## adsorbate-free Mo(110) surface, ordered monolayer of the phosphonic acid C12H24F3O3P (R-PO(OH)2 → RPO3H* + ½ H2, R = 12,12,12-trifluorododecyl), 3.58 molecules per nm², 1 per cell
rev-vdW-DF2 results
remark: this kind of calculation missed its lab check; such changes were mostly too negative
coating-induced work function change: -0.88 eV

## adsorbate-free Co(0001) surface, ordered monolayer of the thiol C4H10S (R-SH → RS* + ½ H2, R = butyl), 3.81 molecules per nm², 1 per cell
rev-vdW-DF2 results
remark: this kind of calculation missed its lab check; such changes were mostly too negative
coating-induced work function change: -1.90 eV

## adsorbate-free Ta(110) surface, ordered monolayer of the phosphonic acid C12H27O3P (R-PO(OH)2 → RPO3* + H2, R = dodecyl), 5.21 molecules per nm², 2 per cell
rev-vdW-DF2 results
remark: this kind of calculation missed its lab check; such changes were mostly too negative
coating-induced work function change: -2.95 eV

## bare Cu2O(111), ordered monolayer of the phosphonic acid C12H24F3O3P (R-PO(OH)2 → RPO3H* + H*, R = 12,12,12-trifluorododecyl, H* on a surface anion), 2.15 molecules per nm², 2 per cell
r2SCAN+rVV10 on rev-vdW-DF2 geometries results
remark: this kind of calculation missed its lab check; such changes were mostly too negative; a non-stoichiometric surface may be more stable; a proton has passed between the heads, so the equation gives their average form; includes a rearrangement of the surface
vacuum level shift ΔE_vac on coating, excluding band bending: -0.19 eV